Computed values

According to HSE06 hybrid DFT, a (0001)-cut slab of Sn3Ni2 (roughly 12 Å in thickness, outermost Sn sites occupied by Al) has a computed band gap of 0.00 eV.
According to r2SCAN meta-GGA, La2Sb4O8BrCl (space group I4/mmm, No. 139) has a computed band gap of 0.84 eV.
According to HSE06 hybrid DFT, CaSrPbBaTe4 (space group P2/m, No. 10) has a computed band gap of 2.50 eV.
According to HSE06 hybrid DFT, the (110) surface of ZrRuRhGa (space group F-43m) (11.0 Å film) has a computed band gap of 0.00 eV.
According to HSE06 hybrid DFT, a (100)-oriented BiIrS surface (space group Pca21, No. 29) (thickness t = 12.3 Å) has a computed band gap of 0.58 eV.
At the HSE06+D3 level, Hg3CdSn4Se8 (space group R3m, No. 160) shows a computed band gap of 0.92 eV.
At the r2SCAN meta-GGA level, BiAgBa (space group P4/nmm, No. 129) shows a computed band gap of 0.00 eV.
According to DD-r2SCANH+SOC, BiScO4 (space group Cmmm, No. 65) has a computed band gap of 2.53 eV.